Calculated properties

the study of a defect (r2SCAN+rVV10, against HSE06's band edges) run on orthorhombic GaCuTeSe in I212121, #24, Co-for-Cu substitution finished: defect's formation energy in mid-gap, under the growth that favours it = 0.40 eV
the study of a defect (r2SCAN+rVV10, against HSE06's band edges) run on monoclinic SnCdAg2Te3S in Cm, #8, interstitial Cu atom finished: defect's formation energy in mid-gap, under the growth that favours it = 0.82 eV, interstitial's formation energy in mid-gap, from its element = 0.60 eV
the study of a defect (r2SCAN, against HSE06's band edges, with one trapped carrier's self-interaction removed) run on cubic Y3LaO6 in Ia-3, #206, interstitial Ag atom finished: defect's formation energy in mid-gap, under the growth that favours it = 2.97 eV, mid-gap cost of interstitial Ag from its element = 2.97 eV
the study of a defect (r2SCAN, against HSE06's band edges) run on monoclinic AlGa2InO6 in C2/c, #15, interstitial Co atom finished: defect's formation energy in mid-gap, under the growth that favours it = 1.33 eV, interstitial's formation energy in mid-gap, from its element = 1.33 eV
the study of a defect (r2SCAN+rVV10, against HSE06's band edges) run on β-InSe, interstitial Cl atom finished: defect's formation energy in mid-gap, under the growth that favours it = 0.51 eV, interstitial's formation energy in mid-gap, from its element = -1.32 eV
the study of a defect (r2SCAN, against HSE06's band edges) run on orthorhombic ZrBi2O5 in Pnma, #62, Co-for-Zr substitution finished: defect's formation energy in mid-gap, under the growth that favours it = 0.75 eV
the study of a defect (r2SCAN+rVV10, against HSE06's band edges) run on wurtzite InSb, interstitial H atom finished: defect's formation energy in mid-gap, under the growth that favours it = 1.79 eV
the study of a defect (r2SCAN, against HSE06's band edges) run on M-type TaLuO4, Lu-site vacancy finished: defect's formation energy in mid-gap, under the growth that favours it = 2.00 eV
the study of a defect (r2SCAN+rVV10, against HSE06's band edges, with one trapped carrier's self-interaction removed) run on rhombohedral ordered Cd0.8Zn0.2Te in R3m, #160, Si-for-Te substitution finished: defect's formation energy in mid-gap, under the growth that favours it = 2.26 eV
the study of a defect (r2SCAN+rVV10, against HSE06's band edges) run on tetragonal BiCaS2F in P4/nmm, #129, interstitial H atom finished: defect's formation energy in mid-gap, under the growth that favours it = 0.67 eV
the study of a defect (r2SCAN+rVV10, against HSE06's band edges) run on monoclinic CdCu2GeTe2Se2 in C2, #5, interstitial C atom finished: defect's formation energy in mid-gap, under the growth that favours it = 4.09 eV, interstitial's formation energy in mid-gap, from its element = 4.09 eV
the study of a defect (r2SCAN, against HSE06's band edges) run on trigonal Ta2Ca4O9 in P-3c1, #165, interstitial Li atom finished: defect's formation energy in mid-gap, under the growth that favours it = -0.15 eV, interstitial's formation energy in mid-gap, from its element = -0.94 eV
the study of a defect (r2SCAN, against HSE06's band edges) run on Mg3BN3 in P4/mmm, interstitial Cu finished: defect's formation energy in mid-gap, under the growth that favours it = 4.04 eV, interstitial's formation energy in mid-gap, from its element = 4.04 eV
the study of a defect (r2SCAN, against HSE06's band edges) run on tetragonal TiZr3Pb4O12 in I4mm, #107, O-on-Zr antisite finished: defect's formation energy in mid-gap, under the growth that favours it = 4.31 eV
the study of a defect (r2SCAN+rVV10, against HSE06's band edges) run on monoclinic NbPrO4 in C2/c, #15, interstitial H atom finished: defect's formation energy in mid-gap, under the growth that favours it = 0.49 eV
the study of a defect (r2SCAN, against HSE06's band edges) run on orthorhombic TeSeO4 in Ima2, #46, Co-for-Te substitution finished: defect's formation energy in mid-gap, under the growth that favours it = 0.57 eV, defect's formation energy in mid-gap on its cheapest site, under the growth that favours it = 0.56 eV
the study of a defect (r2SCAN, against HSE06's band edges) run on cubic In2O3, Mn-for-In substitution finished: defect's formation energy in mid-gap, under the growth that favours it = -0.42 eV
the study of a defect (r2SCAN, against HSE06's band edges) run on c-Zr3N4, N self-interstitial finished: defect's formation energy in mid-gap, under the growth that favours it = 3.53 eV, interstitial's formation energy in mid-gap, from its element = 3.53 eV
the study of a defect (r2SCAN, against HSE06's band edges) run on tetragonal SnBe2GeAs4 in I-4, #82, Mg-for-Ge substitution finished: defect's formation energy in mid-gap, under the growth that favours it = 0.79 eV, defect's formation energy in mid-gap on its cheapest site, under the growth that favours it = 0.79 eV
the study of a defect (r2SCAN, against HSE06's band edges) run on orthorhombic perovskite ZrCaO3, interstitial Co atom finished: defect's formation energy in mid-gap, under the growth that favours it = 2.73 eV, interstitial's formation energy in mid-gap, from its element = 2.73 eV
the study of a defect (r2SCAN, against HSE06's band edges) run on MgGa2GeN4 in I-42m, interstitial Ag finished: defect's formation energy in mid-gap, under the growth that favours it = 5.11 eV, interstitial's formation energy in mid-gap, from its element = 5.11 eV
the study of a defect (r2SCAN+rVV10, against HSE06's band edges) run on tetragonal Sn2BeMgAs4 in I-4, #82, Ag-for-Mg substitution finished: defect's formation energy in mid-gap, under the growth that favours it = 0.57 eV, defect's formation energy in mid-gap on its cheapest site, under the growth that favours it = 0.57 eV
the study of a defect (r2SCAN, against HSE06's band edges) run on dolomite-type SrSnB2O6 in R-3, #148, interstitial Sc atom finished: defect's formation energy in mid-gap, under the growth that favours it = 3.68 eV, interstitial's formation energy in mid-gap, from its element = -1.64 eV
the study of a defect (r2SCAN, against HSE06's band edges) run on triclinic ordered Ga1.5Al0.5O3 in P-1, #2, interstitial Ni atom finished: defect's formation energy in mid-gap, under the growth that favours it = 2.57 eV, interstitial's formation energy in mid-gap, from its element = 2.57 eV
the study of a defect (r2SCAN+rVV10, against HSE06's band edges) run on monoclinic InZnAgSe3 in Cm, #8, C-for-Ag substitution finished: defect's formation energy in mid-gap, under the growth that favours it = 4.68 eV
the study of a defect (r2SCAN, against HSE06's band edges) run on SnGe2Si in I-42d, Ga on Ge's site finished: defect's formation energy in mid-gap, under the growth that favours it = -0.03 eV
the study of a defect (r2SCAN+rVV10, against HSE06's band edges) run on MgHgSeS in R3m, interstitial Ag finished: defect's formation energy in mid-gap, under the growth that favours it = 0.72 eV, interstitial's formation energy in mid-gap, from its element = 0.72 eV
the study of a defect (r2SCAN, against HSE06's band edges) run on β-MoMgO4 in C2/m, #12, interstitial Se atom finished: defect's formation energy in mid-gap, under the growth that favours it = 3.23 eV, interstitial's formation energy in mid-gap, from its element = 3.23 eV
the study of a defect (r2SCAN+rVV10, against HSE06's band edges) run on monoclinic InMg2AgSe4 in Cm, #8, interstitial S atom finished: defect's formation energy in mid-gap, under the growth that favours it = 1.56 eV, interstitial's formation energy in mid-gap, from its element = 1.05 eV
the study of a defect (r2SCAN, against HSE06's band edges) run on monoclinic ZnMg2S3 in Cc, #9, Cu-for-Zn substitution finished: defect's formation energy in mid-gap, under the growth that favours it = 0.45 eV
the study of a defect (r2SCAN, against HSE06's band edges) run on tetragonal GaBe2CuS4 in I-42m, #121, Sn-for-Ga substitution finished: defect's formation energy in mid-gap, under the growth that favours it = 1.35 eV
the study of a defect (r2SCAN, against HSE06's band edges) run on YGG (Ga5Y3O12), interstitial F atom finished: defect's formation energy in mid-gap, under the growth that favours it = 2.83 eV, interstitial's formation energy in mid-gap, from its element = -0.33 eV